Calculated properties

- Pd<sub>6</sub>NbTa (Pmm2, No. 25), 1 + 1 superlattice: DFT (r2SCAN) mean atomic volume 15.3 Å³ per atom